- GdI3O9 (P21/c): PBEsol mean bond length between the Gd site and its 9 nearest neighbours 2.460 Å